Calculated properties

Formula & Symmetry & Method & Remark & Result \\
\hline
monoclinic cobalt niobium telluride Co$_{2}$NbTe$_{3}$ & P2$_{1}$/m, No. 11 & r2SCAN+rVV10 & - & N(E$_{F}$) with SOC 0.27 per eV per atom \\
Zr2AgAl & Pmmm & DFT (r2SCAN) & - & Zr 4d projected DOS at the Fermi level (states/eV per Zr atom) 1.22; Ag 4d projected DOS at the Fermi level (states/eV per Ag atom) 0.10; Al 3p projected DOS at the Fermi level (states/eV per Al atom) 0.29 \\
tetragonal palladium indium selenide Pd$_{5}$InSe$_{2}$ & I4/mmm, No. 139 & r2SCAN+rVV10 & metallic, and in good metals electrons carry most of the heat & ratio of bulk modulus to shear modulus 1.97; longitudinal sound velocity v$_{L}$ 3.30 km/s; transverse wave speed c$_{T}$ 1.81 km/s; mean sound velocity v$_{m}$ 2.02 km/s; Debye temperature θ$_{D}$ 229 K; glass limit of κ$_{lat}$ 0.56 W/(m·K) \\
CaCu3Co4O12 & Im-3 & r2SCAN+U & - & Cu 3d electron count per atom (filled states) 9.0; centre of gravity of the occupied Cu 3d states with respect to the Fermi energy -2.96 eV; Co 3d electron count per atom (filled states) 7.1; centre of gravity of the occupied Co 3d states with respect to the Fermi energy -2.84 eV; O 2p electron count per atom (filled states) 5.0; centre of gravity of the occupied O 2p states with respect to the Fermi energy -3.49 eV \\
orthorhombic CRu$_{2}$ScSi & Cmcm, No. 63 & DFT (r2SCAN) & - & average interband ε₂ between 800 and 2500 nm 31 \\
orthorhombic FInO$_{5}$Se$_{2}$ & C222$_{1}$, No. 20 & r2SCAN shifted to the HSE06 gap & - & index of refraction for a-polarized light (589 nm) 1.86; refractive index along the b axis at 589 nm 1.88; refractive index for 589 nm light polarised parallel to the c-axis 1.90 \\
tetragonal zirconium cobalt germanide Zr$_{4}$CoGe & P4/mcc, No. 124 & DFT (r2SCAN) & - & net magnetization 0.01 Bohr magnetons per atom \\
Li2ZrSe2S & Immm & DFT (r2SCAN) & - & EFG V$_{zz}$ (Li) -0.058 ×10²¹ V/m²; EFG asymmetry parameter η at the Li site 0.44; magnitude of the Li quadrupole coupling constant 0.056 MHz; highest Li NQR frequency 0.029 MHz; EFG V$_{zz}$ (Zr) 3.37 ×10²¹ V/m²; EFG asymmetry parameter η at the Zr site 0.57 \\